Simulation summary

- O22Ti13 (P-1): DFT-r2SCAN G-modulus 82 GPa, modulus of elasticity in tension 216 GPa
- C5Ca4FeNi2 (C2/m): r2SCAN+rVV10 G-modulus 36 GPa, modulus of elasticity in tension 94 GPa
- Cu9Si (Cmmm): DFT-r2SCAN G-modulus 55 GPa, modulus of elasticity in tension 148 GPa
- β-NbPd3 (Pmmn): DFT-r2SCAN G-modulus 85 GPa, modulus of elasticity in tension 224 GPa
- wurtzite-stannite Ag2HgSe4Sn: r2SCAN+rVV10 G-modulus 11 GPa, modulus of elasticity in tension 30 GPa
- Ta2NbSe2S4 (Cm): DFT-r2SCAN G-modulus 22 GPa, modulus of elasticity in tension 56 GPa
- SrCa3Sn4O12 (Pm): r2SCAN+rVV10 G-modulus 88 GPa, modulus of elasticity in tension 226 GPa
- GeY2 (P-62m): DFT-PBEsol G-modulus 38 GPa, modulus of elasticity in tension 96 GPa
- Ni2O5Zn (C2/m): DFT-r2SCAN G-modulus 31 GPa, modulus of elasticity in tension 84 GPa
- hexagonal Al4C4Si: DFT-r2SCAN G-modulus 122 GPa, modulus of elasticity in tension 292 GPa
- AuS2Ta (P-6m2): DFT-r2SCAN G-modulus 51 GPa, modulus of elasticity in tension 135 GPa
- MgO6V3 (C2/m): DFT-r2SCAN G-modulus 91 GPa, modulus of elasticity in tension 236 GPa
- Au2Be (I4/mmm): DFT-r2SCAN G-modulus 31 GPa, modulus of elasticity in tension 87 GPa
- Li5Ni7O12 (P1): DFT-r2SCAN G-modulus 78 GPa, modulus of elasticity in tension 198 GPa
- AsPt4Si2Sr2 (I-4m2): DFT-r2SCAN G-modulus 43 GPa, modulus of elasticity in tension 116 GPa
- Pb2CdBr6 (P-31m): r2SCAN+rVV10 G-modulus 7 GPa, modulus of elasticity in tension 19 GPa
- Ti3CuO (Cmcm): DFT-r2SCAN G-modulus 94 GPa, modulus of elasticity in tension 239 GPa
- P3RbZn4 (P4/mmm): DFT-r2SCAN G-modulus 26 GPa, modulus of elasticity in tension 64 GPa
- NbTe3 (Cmcm): r2SCAN+D4 G-modulus 25 GPa, modulus of elasticity in tension 62 GPa
- Mo7O48RuSc16 (Fmmm): DFT-r2SCAN G-modulus 88 GPa, modulus of elasticity in tension 230 GPa
- HfN6Zr4 (Cmcm): DFT-PBEsol G-modulus 110 GPa, modulus of elasticity in tension 287 GPa
- Nb4Ru (R-3m): DFT-r2SCAN G-modulus 75 GPa, modulus of elasticity in tension 201 GPa
- Al2B8Ba4Cl3NaO18 (P4_2nm): DFT-r2SCAN G-modulus 37 GPa, modulus of elasticity in tension 93 GPa
- CuO32S7Te8 (P1): DFT-r2SCAN G-modulus 12 GPa, modulus of elasticity in tension 29 GPa
- Sm5Tl4 (P6_3/mcm): DFT-r2SCAN G-modulus 27 GPa, modulus of elasticity in tension 69 GPa
- GeI3Br4 (Amm2): r2SCAN+rVV10 G-modulus 4 GPa, modulus of elasticity in tension 11 GPa
- B2Ir2La3N3 (I4/mmm): DFT-r2SCAN G-modulus 75 GPa, modulus of elasticity in tension 198 GPa
- Mg4N4Zr (P-1): DFT-r2SCAN G-modulus 57 GPa, modulus of elasticity in tension 146 GPa
- O4SnZn2 (Pnma): DFT-r2SCAN G-modulus 22 GPa, modulus of elasticity in tension 55 GPa
- Mg3NZn (Pm-3m): DFT-r2SCAN G-modulus 56 GPa, modulus of elasticity in tension 135 GPa
- ScTa3O9 (C2/c): r2SCAN+rVV10 G-modulus 19 GPa, modulus of elasticity in tension 48 GPa
- Ag8Al (I4/mmm): DFT-r2SCAN G-modulus 29 GPa, modulus of elasticity in tension 80 GPa